Calculated properties

According to DD-RSH-CAM, C₃N₆Y₂ (C2/m) has a theoretical band gap of 4.48 eV.

According to GGA-PBEsol, Ba₂O₆SrZn₃ (C2) has a mean electron effective mass of 0.37 m_e.

According to r2SCAN meta-GGA, CoPt₃Se₆ (R3̄) has a density of 9.139 g/cm³, a mean distance to the nearest neighbour of 2.462 Å, a lattice constant a of 6.349 Å, a lattice constant c of 17.46 Å and a mean distance from Pt to its 7 nearest neighbours of 2.634 Å.

At the HSE06 hybrid DFT level, CoFeGe₂Sc (I4̄m2) (remark: doubtful: it includes the strain energy of another functional's geometry) shows a formation energy of -0.13 eV/atom.

According to r²SCAN+SOC, RuTa₅W₄(1 1 0) (P4/mmm) (4.5 Å slab) has a density of states within about 0.2 eV of the Fermi level of 1.223 states/eV per atom.

At the HSE12s level, PtSiZr(101̄0) (P6₃mc) (7.3 Å slab) shows a theoretical band gap of 0.00 eV.

According to r²SCAN+rVV10, a neutral Ag vacancy (V_Ag) in AgScTe₂ (R3m) (28-atom cell, chemical potentials of the pure elements) has a formation energy of 0.33 eV.

At the r²SCAN+D3(BJ) level, P substituting for O (P_O) (site 2 of 5) in monoclinic lutetium sesquioxide (C2/m) (on 1 of 18 sublattice sites) shows a net spin moment of the cell of 1 μB and a largest spin moment on one atom of 0.361 μB.

At the MACE-MPA-0 (machine-learned potential) level, W substituting for Ti in Zr2TiC3 (I4/mmm) (1 in 5) shows a substitution energy of 1.09 eV.

According to SevenNet-l3i5 (machine-learned potential), CuS₄Se₄Zr₄ (F4̄3m) has a longitudinal speed of sound in a polycrystal of 4.342 km/s, a transverse speed of sound in a polycrystal of 2.241 km/s and an elastic Debye temperature of 262.8 K.

According to GGA-PBEsol, Ge substituting for Al (Ge_Al) (4-fold site) in Al₄PdSi (R3̄m) (on 1 of 16 sublattice sites) (remark: doubtful) has a substitution energy of 0.23 eV.

At the PBEsol+D3(BJ) level, La₂OSe₂(1 1 0) (Cmc2₁) (4.0 Å slab) shows an ionization energy of 4.12 eV.

According to PBEsol+DMFT, Ni₄Pd₃Pt(1 0 0) (I4/mmm) (3.8 Å slab) has a largest lasting moment of a d shell in the paramagnet of 0.903 μB and a largest instantaneous moment of a d shell of 1.058 μB.

At the HSE06 hybrid DFT level, Bi substituting for Cr (Bi_Cr) in cubic Laves phase Cr₂Nb (on 1 of 16 sublattice sites) shows a density of states within about 0.4 eV of the Fermi level of 0.601 states/eV per atom.

At the HISS+SOC level, LaRhSn₃(1 0 0) (I4mm) (4.7 Å slab) shows a work function of 4.39 eV.

According to HSE06 hybrid DFT, Ga₃Sr₂(0 0 1) (Cmcm) (10.8 Å slab) has a theoretical band gap of 0.00 eV.

At the MS-B86bl level, a neutral Pt-on-Sb antisite (next to 2 Ni, 1 Pt and 1 Sb) in PtNiSb4 (P2/m) (24-atom cell, from the pure elements) (remark: doubtful: it includes the strain energy of another functional's geometry) shows a formation energy of 1.43 eV.

According to WC, Ca2Pt4ZnSi3 (P-4m2) has a density of states within about 0.4 eV of the Fermi level of 0.511 states/eV per atom.

According to HISS, Ag substituting for Ni (Ag_Ni) in FeNiPt₂ (P4/mmm) (on 1 of 8 sublattice sites) (remark: doubtful: the run may have ended in a false, metastable or unconverged electronic or spin state) has a density of states within about 0.4 eV of the Fermi level of 0.251 states/eV per atom, a spin polarisation near the Fermi level of -26.83 %, a net spin moment of the cell of 42.23 μB and a largest spin moment on one atom of 3.760 μB.

At the HSE06 hybrid DFT level, Li substituting for Pd (Li_Pd) (next to 8 Pd and 4 Ta) in Pd₇Ta (C2/m) (on 1 of 28 sublattice sites) shows a density of states within about 0.4 eV of the Fermi level of 0.304 states/eV per atom.

At the r2SCAN meta-GGA level, a neutral Al vacancy in Mg2RhAl4Ge2 (C2/m) (36-atom cell) shows a density of states within about 0.4 eV of the Fermi level of 0.186 states/eV per atom.

At the r²SCAN+SOC level, La₄Pd₂Sn₅(1 1 0) (C2/m) (8.6 Å slab) shows a theoretical band gap of 0.00 eV.

At the DFT-LDA level, the (100) surface of Sn5SSe4 (C2/m) (12.1 Å film) (remark: doubtful: it includes the strain energy of another functional's geometry) shows a surface energy of 0.51 J/m2.

At the r2SCAN meta-GGA level, Y6AsBi3Sb2 (C2) shows a density of 6.860 g/cm³, a mean distance to the nearest neighbour of 3.035 Å, a lattice constant a of 7.603 Å, a lattice constant b of 13.15 Å, a lattice constant c of 7.595 Å and a β of the conventional cell of 109.4 °.